| Formula | Symmetry | System | Method | Remark | Result |
|---|---|---|---|---|---|
| InHf3F15 | R-3c | - | r2SCAN | - | static dielectric constant ε_0 8.7 |
| Sr2Pt(OH)8 | P21/c | - | r2SCAN | - | root-mean-square displacement of strontium atoms along a at 298 K 0.094 Å; r.m.s. amplitude of vibration of strontium parallel to the b axis at 298 K 0.096 Å; rms vibrational amplitude of strontium in the c direction at 298 K 0.090 Å; root-mean-square displacement of platinum atoms along a at 298 K 0.075 Å; r.m.s. amplitude of vibration of platinum parallel to the b axis at 298 K 0.074 Å; rms vibrational amplitude of platinum in the c direction at 298 K 0.075 Å |
| Sr3Lu4O9 | R3 | holes in the valence band | r2SCAN+SOC | The holes are so heavy that they may hop rather than move in bands, which the calculation assumes | Seebeck coefficient at 600 K and a carrier concentration of 1e+18 cm⁻³ 791 uV/K; Seebeck coefficient at 600 K and a carrier concentration of 1e+19 cm⁻³ 592 uV/K; Seebeck coefficient at 600 K and a carrier concentration of 1e+20 cm⁻³ 394 uV/K; Seebeck coefficient at 600 K and a carrier concentration of 1e+21 cm⁻³ 199 uV/K |
| Mg6GaO8 | Fm-3m | - | r2SCAN | may be too low, without LO-TO splitting | maximum phonon wavenumber 586 cm^-1 |
| Sr6YRh(BO3)6 | R-3 | free carriers (electrons) | HSE06+SOC | The electrons are so heavy that they may hop rather than move in bands, which the calculation assumes | Seebeck coefficient at 600 K and a carrier concentration of 1e+18 cm⁻³ -778 uV/K; Seebeck coefficient at 600 K and a carrier concentration of 1e+19 cm⁻³ -579 uV/K; Seebeck coefficient at 600 K and a carrier concentration of 1e+20 cm⁻³ -380 uV/K; Seebeck coefficient at 600 K and a carrier concentration of 1e+21 cm⁻³ -178 uV/K |
| CoSnTeO6 | P-31c | at 300 K | r2SCAN+U | - | frequency at 50% cumulative lattice thermal conductivity for 100 nm grains 93 cm^-1; frequency at 90% cumulative lattice thermal conductivity for 100 nm grains 279 cm^-1 |
| CaP2N4 | Cc | free carriers (electrons) | HSE06+SOC | - | Seebeck coefficient at room temperature and a carrier concentration of 1e+18 cm⁻³ -529 uV/K; Seebeck coefficient at room temperature and a carrier concentration of 1e+19 cm⁻³ -334 uV/K; Seebeck coefficient at room temperature and a carrier concentration of 1e+20 cm⁻³ -163 uV/K; Seebeck coefficient at room temperature and a carrier concentration of 1e+21 cm⁻³ -90 uV/K |
| double perovskite Ca2CoWO6 | - | - | r2SCAN+U | - | specific heat c at room temperature 0.476 J/(g K) |